First-principles data

[LAK] millerite (NiS) in R3m (remark: doubtful: it includes the strain energy of another functional's geometry): energy of formation = -0.42 eV/atom; vs measured: formation enthalpy = -82 kJ/mol (millerite, 298.15 K)
[PBE] Hg2MgZnSe2Te2 in Pmm2, 2 + 2 superlattice: energy of formation = -0.47 eV/atom
[r2SCAN+rVV10] ZrCl (zirconium(I) chloride), sheet: energy of formation = -1.54 eV/atom
[rev-vdW-DF2] Sn2Ge2S3Se4Te in P3m1, 4 + 4 superlattice: energy of formation = -0.23 eV/atom
[PBE] NiPdSi2 in P21/m: energy of formation = -0.50 eV/atom
[revPBE+D3(BJ)] Al3Ga3As2Sb4 in Pm, 1 + 1 superlattice (remark: doubtful: it includes the strain energy of another functional's geometry): energy of formation = -0.09 eV/atom
[PET-OMat-S+D3(BJ) (machine-learned potential)] Al2B2N2AsP in P-6m2, 2 + 2 superlattice: energy of formation = -0.31 eV/atom
[PW91] Zn3S2Se in R3 (remark: doubtful: it includes the strain energy of another functional's geometry): energy of formation = -0.79 eV/atom
[WC] Pb4GeCSn2 in P-4m2, 1 + 1 superlattice (remark: doubtful: it includes the strain energy of another functional's geometry): energy of formation = 0.69 eV/atom
[MACE-MPA-0 (machine-learned potential)] EuCd2As2 in P-3m1: energy of formation = -0.64 eV/atom
[PBEsol] behierite (BTaO4): energy of formation = -2.81 eV/atom
[WC] HfTiGe2Si2 in P2, 2 + 2 superlattice (remark: doubtful: it includes the strain energy of another functional's geometry): energy of formation = -0.53 eV/atom
[PET-OMat-S (machine-learned potential)] NiIr in Pmmn, 2 + 2 superlattice: energy of formation = -0.01 eV/atom
[PBEsol] BaNiPdAs2 in P2_1/m, 1 + 1 superlattice: energy of formation = -0.71 eV/atom
[PBE] CoIrNi2Cu4 in Pc, 2 + 2 superlattice: energy of formation = 0.04 eV/atom
[PBE] AgAuPdSn in Pmn2_1 (remark: doubtful: it includes the strain energy of another functional's geometry): energy of formation = -0.18 eV/atom